Computed values

PET-OMAD-S (machine-learned potential) gives Ga4As3Sb [No. 160] a formation energy from the elements of -0.2 eV/atom.

LDA predicts that AlB5N6 [No. 187] (remark: doubtful: it includes the strain energy of another functional's geometry) has a formation energy from the elements of -0.9 eV/atom.

PBE gives Ca3SiSe [No. 156] a formation energy from the elements of -0.8 eV/atom.

vdW-DF-cx predicts that NbWSi4 [No. 38] has a formation energy from the elements of -0.2 eV/atom.